{"formula": "H interstitial defect in amorphous InGaZnO4", "case": "model 3 (168 atoms/cell)", "xc": "HISS + transition-state theory with r2SCAN prefactors", "remark": "a learned potential made the glass; the activation energy is too high, to judge by measurements; the highest saddle's energy is only estimated", "log D (base 10, D in cm²/s) for the +1 charge state at 100 °C": -25.8, "log D (base 10, D in cm²/s) for the +1 charge state at 200 °C": -20.6, "log D (base 10, D in cm²/s) for the +1 charge state at 300 °C": -17.2, "log D (base 10, D in cm²/s) for the +1 charge state at 400 °C": -14.9}